Q: What does MS-PBEl give for PtNi2Ge (space group I-4m2)?
A: The formation energy is -0.3 eV per atom.

Task: estimate the AM05 result for CuAsSe4 (space group I-4) (remark: doubtful: it includes the strain energy of another functional's geometry).
Answer: formation energy 0.1 eV per atom